Calculated properties

Q: What does HSE06 give for the Σ7 (111) twist grain boundary in diamond-cubic C (remark: not checked against measurements)?
A: The grain boundary formation energy is 3.352 J m⁻².

Task: estimate the r2SCAN result for the (214) twin boundary in C11b MoSi2 (remark: not checked against measurements).
Answer: GBE 2.157 J m⁻² and ΔV/A 0.28 angstrom

Task: estimate the PBEsol result for the [1-10] asymmetric tilt Σ3 (33-1)/(1 1 13) GB of Si (diamond structure) (remark: not checked against measurements).
Answer: grain boundary formation energy 0.684 J m⁻²

Task: estimate the PBEsol result for the Σ39 (111) twist grain boundary in fcc Ir (remark: the same calculation in r2SCAN missed its lab check).
Answer: grain boundary formation energy 0.961 J m⁻²

Task: estimate the r2SCAN result for the Σ11 (332)[1-10] symmetric tilt grain boundary in L12 Al3Sc (remark: not checked against measurements; a lower structure may exist; may depend on the cell's size).
Answer: GBE 0.91 J m⁻² and ΔV/A 0.31 angstrom

Q: What does r2SCAN give for the (101) twinning boundary in the MnP-type phase of NiSi (remark: not checked against measurements; a lower structure may exist)?
A: The GBE is 0.573 J m⁻² and the ΔV/A is 0.15 angstrom.

Task: estimate the PBEsol result for the Σ11 (110) twist grain boundary in fcc Al (remark: the same calculation in r2SCAN missed its lab check).
Answer: grain boundary formation energy 0.578 J m⁻²

Task: estimate the r2SCAN result for the (323) twin boundary in β-Sn (remark: this method missed its lab check; r2SCAN puts another bulk phase lower; a lower structure may exist; may depend on the cell's size; the boundary is a wide layer; sensitive to the k-points).
Answer: grain boundary formation energy 0.247 J m⁻² and ΔV/A 0.55 angstrom

Q: What does RPBE give for the asymmetric 61.9° grain boundary (1 -5 5)/(-7 -1 1) (Σ17) in fcc Ag (remark: not checked against measurements)?
A: The GBE is 0.29 J m⁻².

Q: What does RPBE give for the asymmetric 43.2° grain boundary (5 -8 4)/(-10 -2 1) (Σ35) in CsCl-type RuAl (remark: not checked against measurements)?
A: The GBE is 1.54 J m⁻².

Q: What does RPBE give for the asymmetric 43.2° grain boundary (5 -8 4)/(-10 -2 1) (Σ35) in bcc W (remark: not checked against measurements)?
A: The GBE is 2.34 J m⁻².

Task: estimate the PBEsol result for the Σ = 33 (714) STGB (misorientation axis [11-2]) in bcc tantalum (remark: the same calculation in r2SCAN missed its lab check; may depend on the cell's size).
Answer: grain boundary formation energy 1.449 J m⁻²

Task: estimate the r2SCAN result for the Σ43 (335)[1-10] symmetric tilt grain boundary in fluorite CoSi2 (remark: not checked against measurements).
Answer: GBE 1.185 J m⁻² and ΔV/A 0.10 angstrom

Q: What does RPBE give for the Σ7 (111) twist grain boundary in fcc Au (remark: the same calculation in r2SCAN missed its lab check; sensitive to the k-points)?
A: The grain boundary formation energy is 0.137 J m⁻².

Q: What does PBEsol give for the Σ99(771)[1-10] symmetric tilt GB in fcc Cu (remark: the same calculation in r2SCAN missed its lab check)?
A: The grain boundary formation energy is 0.729 J m⁻².

Task: estimate the HSE06 result for the Σ11 (332)[1-10] symmetric tilt grain boundary in rock-salt MgO (remark: not checked against measurements).
Answer: grain boundary formation energy 2.250 J m⁻²

Q: What does r2SCAN give for the Σ3 (111) twin boundary in B20 CoSi (remark: not checked against measurements)?
A: The GBE is 1.144 J m⁻² and the ΔV/A is 0.45 angstrom.

Q: What does PBEsol give for the (40-41) twin grain boundary in WC-structure MoP (remark: not checked against measurements)?
A: The grain boundary formation energy is 1.447 J m⁻².

Q: What does PBEsol give for the Σ43 (335)[1-10] symmetric tilt grain boundary in rock-salt TiN (remark: not checked against measurements)?
A: The grain boundary formation energy is 2.634 J m⁻².

Task: estimate the PBEsol result for the asymmetric 50.1° grain boundary (2 -3 0)/(-2 8 -7) (Σ39) in CsCl-type NiAl (remark: not checked against measurements).
Answer: GBE 1.25 J m⁻²

Task: estimate the PBEsol result for the Σ75 (7-51)[11-2] symmetric tilt grain boundary in CsCl-type IrAl (remark: not checked against measurements).
Answer: grain boundary formation energy 1.550 J m⁻²

Q: What does r2SCAN give for the Σ33 (441)[1-10] symmetric tilt grain boundary in bcc Mo (remark: this method missed its lab check)?
A: The GBE is 1.996 J m⁻² and the ΔV/A is 0.25 angstrom.

Q: What does RPBE give for the asymmetric 77° grain boundary (3 -1 0)/(1 1 0) in δ-Ni2Si (remark: not checked against measurements; may depend on the cell's size)?
A: The GBE is 0.83 J m⁻².

Task: estimate the RPBE result for the Σ13 (31-40)[0001] symmetric tilt grain boundary in hcp Os (remark: the same calculation in r2SCAN missed its lab check).
Answer: grain boundary formation energy 2.226 J m⁻²

Task: estimate the RPBE result for the Σ3 (110) twist grain boundary in bcc Fe (remark: the same calculation in r2SCAN missed its lab check).
Answer: grain boundary formation energy 0.458 J m⁻²

Task: estimate the PBEsol result for the Σ7 (321)[-111] symmetric tilt grain boundary in rock-salt TiC (remark: not checked against measurements).
Answer: grain boundary formation energy 2.500 J m⁻²

Q: What does PBEsol give for symmetric [1-100] tilt GB on the (22-45) plane in hcp Ru (remark: the same calculation in r2SCAN missed its lab check)?
A: The grain boundary formation energy is 2.120 J m⁻².

Task: estimate the RPBE result for Σ3 (112)[1-10] STGB in fcc Rh (remark: the same calculation in r2SCAN missed its lab check).
Answer: grain boundary formation energy 0.883 J m⁻²

Task: estimate the r2SCAN result for the asymmetric 52.2° grain boundary (5 -11 3)/(-5 -9 7) (Σ31) in CsCl-type RhAl (remark: not checked against measurements; may depend on the cell's size).
Answer: GBE 1.71 J m⁻²

Q: What does r2SCAN give for the (312) twin boundary in θ-CuAl2 (remark: not checked against measurements; may include another fault beside the boundary)?
A: The GBE is 0.327 J m⁻² and the ΔV/A is -0.02 angstrom.

Q: What does r2SCAN give for the Σ29 (730)[001] symmetric tilt grain boundary in bcc Nb (remark: this method missed its lab check; may depend on the cell's size)?
A: The GBE is 1.238 J m⁻² and the ΔV/A is 0.26 angstrom.

Task: estimate the PBEsol result for the Σ13 (31-40)[0001] symmetric tilt grain boundary in hcp Re (remark: the same calculation in r2SCAN missed its lab check).
Answer: grain boundary formation energy 1.795 J m⁻²